DFT results

Sr2SiO4 (Fddd), Si-site Ga, 1-in-6 replacement / HSE06 / theoretical maximum gap around the Fermi energy: 4.862 eV / theoretical highest occupied to lowest unoccupied eigenvalue gap: 0.348 eV / net magnetic moment of the simulation cell (spin only): 1 Bohr magnetons / largest single-site spin moment (m_max): 0.227 Bohr magnetons
LaLu3Al4O12 (Im-3m) / HISS / orientationally averaged effective hole mass (harmonic average): 0.756 m0